Computed values

compound  space group  case  functional  result
SrAg2GeS2Se2  P1  -  r²SCAN  lattice parameter a 6.936 Å; cell parameter along the b axis 7.118 Å; c 7.848 Å; density 5.127 g/cm³; mean nearest-neighbour (NN) spacing 2.445 Å; shortest S–neighbor distance in the first coordination shell 2.222 Å
TiTa5Ge3  R3  -  r²SCAN  lattice parameter a 5.731 Å; c 17.02 Å; density 12.04 g/cm³; mean nearest-neighbour (NN) spacing 2.610 Å; shortest Ti–neighbor distance in the first coordination shell 2.594 Å; longest center-to-vertex distance in the Ti coordination polyhedron 2.846 Å
Pb3Ge5Se2Te6  Cm  -1% uniaxial strain along [100]  r²SCAN  lattice parameter a 7.842 Å; cell parameter along the b axis 4.282 Å; c 28.24 Å; density 6.692 g/cm³; mean nearest-neighbour (NN) spacing 2.814 Å; shortest Ge–neighbor distance in the first coordination shell 2.563 Å
ordered NaSi0.75Ge0.25  Pmm2  +0.5% biaxial strain in the (010) plane  r²SCAN  lattice parameter a 3.841 Å; cell parameter along the b axis 4.677 Å; c 10.72 Å; density 2.146 g/cm³; mean nearest-neighbour (NN) spacing 2.724 Å; shortest Na–neighbor distance in the first coordination shell 3.096 Å
Fe3PtPd2Ni2  Amm2  -1% biaxial strain in the (010) plane  GGA-PBEsol  lattice parameter a 2.605 Å; cell parameter along the b axis 14.92 Å; c 5.140 Å; density 11.51 g/cm³; mean nearest-neighbour (NN) spacing 2.510 Å; shortest Fe–neighbor distance in the first coordination shell 2.439 Å
Ca2Cu2BiSb  P-4m2  -  r²SCAN  lattice parameter a 4.645 Å; c 13.14 Å; density 6.302 g/cm³; mean nearest-neighbour (NN) spacing 2.831 Å
La7YO12  Pm  at 3 GPa  r²SCAN  lattice parameter a 6.203 Å; cell parameter along the b axis 3.540 Å; c 13.72 Å; density 6.904 g/cm³; mean nearest-neighbour (NN) spacing 2.385 Å; shortest Y–neighbor distance in the first coordination shell 2.311 Å
MoMnAs  P4/nmm  -  GGA-PBEsol  lattice parameter a 3.772 Å; c 6.336 Å; density 8.320 g/cm³; mean nearest-neighbour (NN) spacing 2.518 Å; shortest Mn–neighbor distance in the first coordination shell 2.450 Å; longest center-to-vertex distance in the Mn coordination polyhedron 2.762 Å
Ag2CoSiTe4  I-42m  +0.8% biaxial strain in the (001) plane  r²SCAN  lattice parameter a 6.082 Å; c 12.72 Å; density 5.737 g/cm³; mean nearest-neighbour (NN) spacing 2.620 Å; shortest Si–neighbor distance in the first coordination shell 2.562 Å; longest center-to-vertex distance in the Si coordination polyhedron 2.562 Å
ZrTi2N  Cmmm  -  GGA-PBEsol  lattice parameter a 4.608 Å; cell parameter along the b axis 8.422 Å; c 3.035 Å; density 5.667 g/cm³; mean nearest-neighbour (NN) spacing 2.104 Å
ScTaCoSi2  C2/m  -1% biaxial strain in the (010) plane  r²SCAN  lattice parameter a 9.406 Å; cell parameter along the b axis 3.911 Å; c 9.014 Å; density 7.795 g/cm³; mean nearest-neighbour (NN) spacing 2.395 Å; shortest Sc–neighbor distance in the first coordination shell 2.622 Å
Ti4GeC2P  P-6m2  +1% uniaxial strain along [11-20]  r²SCAN  lattice parameter a 3.148 Å; c 12.12 Å; density 5.066 g/cm³; mean nearest-neighbour (NN) spacing 2.261 Å; shortest Ge–neighbor distance in the first coordination shell 2.742 Å; longest center-to-vertex distance in the Ge coordination polyhedron 2.745 Å